[r2SCAN meta-GGA] K2NiF4-type Sr₂CoO₄(001) surface, O-terminated, with Sr beneath: γ_surf = 0.63 J/m2
[r2SCAN meta-GGA] D022 hafnium trialuminide(112) surface, HfAl₃-terminated, with HfAl₃ beneath: γ_surf = 1.64 J/m2
[r2SCAN meta-GGA] alpha-tin(111) surface (Fd3̄m), Sn-terminated, with Sn beneath: γ_surf = 0.81 J/m2; vs experimental value: Sn (I41/amd): mean surface energy 0.68 J/m² (at the melting point)
[r2SCAN meta-GGA] NbNiB (Cmcm), (001) surface, ending in NbNiB over NbNiB: γ_surf = 3.12 J/m2
[r2SCAN+rVV10] Bi₂SnTe₄ (bismuth tin telluride) (R3̄m), (101̄7) surface, Te-terminated, with Bi₂SnTe₂ beneath: γ_surf = 0.38 J/m2
[r2SCAN meta-GGA] Y₂Sc₄Ge₃O₂(001) surface (I4/mmm), Y-terminated, with Ge beneath: γ_surf = 0.86 J/m2
[r2SCAN meta-GGA] NiAs-type RhBi(101̄0) surface, Bi-terminated, with 2 Rh beneath: γ_surf = 0.84 J/m2
[r2SCAN meta-GGA] α-Gd₂NCl₃(010) surface, terminated by 0.5 Cl (out of NCl), with Gd, Cl, NCl₀.₅ (out of NCl) and Cl beneath: γ_surf = 0.39 J/m2
[r2SCAN meta-GGA] GdGa (Cmcm), (010) surface, ending in Gd over Ga: γ_surf = 0.83 J/m2
[r2SCAN meta-GGA] BaHf2O5 (C2/m), (001) surface, ending in half a plane of Ba over O: γ_surf = 0.89 J/m2
[r2SCAN meta-GGA] BiCuPtS₃ (bismuth copper platinum sulfide) (P2₁2₁2₁), (001) surface, Cu-terminated, with 2 S beneath: γ_surf = 0.35 J/m2
[r2SCAN meta-GGA] Hf₄AlSi₄ (hafnium aluminum silicide) (C2/m), (010) surface, Hf₄AlSi₄-terminated, with Hf₄AlSi₄ beneath: γ_surf = 2.12 J/m2
[r2SCAN meta-GGA] Zr₂Sb (zirconium antimonide) (I4/mmm), (001) surface, Zr-terminated, with Sb beneath: γ_surf = 1.28 J/m2
[r2SCAN meta-GGA] B1 scandium arsenide(110) surface, ScAs-terminated, with ScAs beneath: γ_surf = 1.48 J/m2
[r2SCAN+rVV10] Ge₄Te₃Se(112̄0) surface (R3m), terminated by half a plane of Te, with Ge beneath: γ_surf = 0.41 J/m2
[r2SCAN meta-GGA] BaZr₂F₁₀ (barium zirconium fluoride) (C2/c), (112̄) surface, terminated by F (out of 3 F), with 2 F, 2 F (out of 3 F) and F beneath: γ_surf = 0.34 J/m2
[r2SCAN+rVV10] Tl₄S₃ (thallium sulfide) (P2₁/c), (110) surface, terminated by 3 Tl, with TlS₂ beneath: γ_surf = 0.30 J/m2